## NiAl3 (Pnma, #62), cementite-type structure, axes c < a < b, in shear on (110) along [001], other stresses relaxed
r2SCAN results
remark: this method missed its lab check
ratio of the ideal strength to the shear modulus: 0.098